Calculated properties

LAK on r2SCAN geometries run on low-density a-InGaZnO4 model with ρ = 5.24 g·cm⁻³, Ga atom (bonded to 4 O; to 5 O without the defect; 2.27 Å from the defect) at an O vacancy with one H 3.1 Å away (charge -1; as H on metal; the missing O was bonded to 1 In, 2 Ga and 1 Zn; the metals nearest to the vacant site are Zn at 1.6 Å, In at 2.0 Å, Ga at 2.3 Å, In at 3.2 Å and Ga at 3.4 Å) (remark: such values missed their lab check; a learned potential made the glass; it may ionize in a larger cell; metals trap two of the electrons, and in HSE06 such forms are almost never as stable as charge +1; the sign means little, as η is near 1) finished: quadrupole coupling C_Q of ⁷¹Ga = -11.8 MHz
r²SCAN run on amorphous mixed oxide of indium, gallium and zinc in the atomic proportions 1:2:1, Ga atom (bonded to 5 O at 1.88 to 2.04 Å), no defects, quench #7 (remark: such values missed their lab check; a learned potential made the glass; the sign means little, as η is near 1) finished: quadrupole coupling C_Q of ⁷¹Ga = 8.4 MHz, field-gradient asymmetry η = 0.90